| Crystal | Space group | Functional | Average DOS within approximately ±0.4 eV of the Fermi level [states/eV per atom] |
|---|---|---|---|
| Mg<sub>2</sub>NbIn | P4/mmm | PBEsol | 0.417 |